Calculated properties

According to strained cells' levels (r2SCAN, without spin-orbit coupling), AgCuZnSiSe4 [I-4] has a hole deformation potential of 2.1 eV. According to PBEsol, Ge₂SiAs₃ [P3̄m1] has an electron-phonon-coupling-weighted log-average phonon energy of 14.6 meV, a clean-limit London penetration depth of 32 nm, a clean-limit coherence length of 150 nm, a superconducting gap variation over the Fermi surface of 26 % and a product λ⟨ω²⟩ of EPC constant and mean square phonon frequency of 228 meV².